Simulation summary

We ran PET-OMat, on slabs that it relaxed and DFT didn't on Ba4Gd2Co2O11 (C2) and found that its mean surface energy of the equilibrium shape, from slabs that a learned potential alone relaxed is 0.70 J/m², its share of the equilibrium shape on its main form of face, from slabs that a learned potential alone relaxed is 20 %, its flatness of the equilibrium shape, from slabs that a learned potential alone relaxed is 1.08, its elongation of the equilibrium shape, from slabs that a learned potential alone relaxed is 1.04 and its sphericity of the equilibrium shape, from slabs that a learned potential alone relaxed is 0.94.